According to r²SCAN+rVV10, substitutional Te on the Br site (site 1 of 2) in Br6 Re1 Tl2 (C2/m, monoclinic) (substitution level 1/24) (remark: not the ground state) has an energy of substitution of 1.98 eV.

According to MGGAC, substitutional Bi on the As site (site 6 of 7) in Al3 As7 Ga5 P1 (P1, triclinic) (substitution level 1/14) has a calculated largest eigenvalue gap in the neighborhood of the Fermi level of 1.874 eV and a calculated occupied-unoccupied gap of 1.874 eV.